Computed values

Task: estimate the PBE result for Zn5S3Se2 (R3m).
Answer: theoretical bandgap 1.39 eV

Q: What does optB86b-vdW give for Zr3SnS8 (Imm2)?
A: The DOS near EF (about ±0.4 eV) is 0.231 states/eV per atom.